DFT results

| formula | symmetry | case | theory | theoretical band gap E$_{g}$ [eV] |
|---|---|---|---|---|
| LaScTiIr2 | I-4m2 | - | PBEsol+DMFT | 0.00 |
| tetragonal Al$_{5}$CoPd$_{4}$ (110) surface | P4/mmm | 4.2 Å film | DFT-HSE06 | 0.00 |
| Zr3PtNi2Zn3 | P-62m | - | DFT-HSE06 | 0.00 |
| orthorhombic Sc$_{3}$Sn$_{2}$Zr$_{3}$ | Fmmm | - | HSE12 | 0.00 |
| orthorhombic GeKNO | Pca2$_{1}$ | - | DFT-HSE06 | 4.46 |
| hexagonal Al$_{3}$Mg$_{3}$RhSi$_{2}$ (10$\bar{1}$0) surface | P$\bar{6}$2m | 17.4 Å film | DFT (LDA) | 0.00 |
| tetragonal Nb$_{3}$Pd$_{2}$ (101) surface | I4/mmm | 11.0 Å film | DFT-HSE06 | 0.00 |
| tetragonal Al$_{2}$OY$_{4}$ (100) surface | I4/mmm | 11.4 Å film | SOGGA | 0.00 |